First-principles data

| Crystal | Symmetry | Functional | Intensity reflection coefficient at 450 nm [%] | Intensity reflection coefficient at 550 nm [%] | Intensity reflection coefficient at 633 nm [%] | Intensity reflection coefficient at 650 nm [%] |
|---|---|---|---|---|---|---|
| SrMgPdSn2 | I-4m2, #119 | DFT (r2SCAN) | 49 | 44 | 42 | 41 |
| PdPt8Cu2 | C2/m, #12 | DFT (r2SCAN) | 69 | 73 | 76 | 76 |
| WMoCr | P3m1, #156 | DFT (r2SCAN) | 58 | 59 | 58 | 58 |
| CaAuGaAl | Cmc2_1, #36 | DFT (r2SCAN) | 58 | 54 | 56 | 55 |
| RhIr2Sn4 | R-3m | DFT (r2SCAN) | 44 | 45 | 51 | 51 |
| Y2Ru4IrB4 | Fmmm | DFT (r2SCAN) | 44 | 42 | 45 | 46 |
| Ba3Mg3Zn8 | Immm, #71 | DFT (r2SCAN) | 57 | 68 | 69 | 69 |
| Ni3AuZn2 | P4/mmm, #123 | DFT (r2SCAN) | 46 | 56 | 62 | 63 |
| Sc3Pt2Ga3 | P-62m, #189 | DFT (r2SCAN) | 51 | 58 | 64 | 65 |
| ScCu2Ga3 | Immm | DFT (r2SCAN) | 62 | 62 | 63 | 64 |
| La4Rh7Bi6 | Im-3m | DFT (r2SCAN) | 45 | 43 | 47 | 48 |
| Sn2PO4 | C2, #5 | r2SCAN+rVV10 | 33 | 36 | 38 | 38 |
| KCd2Zn2P3 | R-3m, #166 | DFT (r2SCAN) | 35 | 32 | 31 | 31 |
| Ag9Au2Zn | P4/mmm, #123 | DFT (r2SCAN) | 79 | 86 | 94 | 95 |
| SrPd4Ga6 | P-6m2, #187 | DFT (r2SCAN) | 57 | 69 | 73 | 73 |
| IrPtSn2 | P-3m1, #164 | DFT (r2SCAN) | 45 | 54 | 57 | 58 |
| Mg3RhCu2 | P-3m1, #164 | DFT (r2SCAN) | 64 | 65 | 58 | 60 |
| Sr2IrAgN | P4/mmm, #123 | DFT (r2SCAN) | 44 | 50 | 53 | 53 |
| AuCr2S4 | Fd-3m | DFT (r2SCAN) | 35 | 34 | 33 | 33 |
| HfIrPt | Cmcm | DFT (r2SCAN) | 51 | 48 | 49 | 50 |
| La6CoRh2Au | R3 | DFT (r2SCAN) | 52 | 53 | 54 | 54 |
| ScCoGa4 | Cmcm, #63 | DFT (r2SCAN) | 60 | 58 | 58 | 58 |
| La12Ni6Zn | Im-3, #204 | DFT (r2SCAN) | 53 | 58 | 62 | 63 |
| Au3Bi2Sb2 | C2/m, #12 | r2SCAN+rVV10 | 64 | 67 | 68 | 69 |